{"compound": "BaMnRhAsP", "space_group": "C2221", "method": "PBEsol", "average nearest-neighbor distance around As (CN = 4) [angstrom]": 2.383}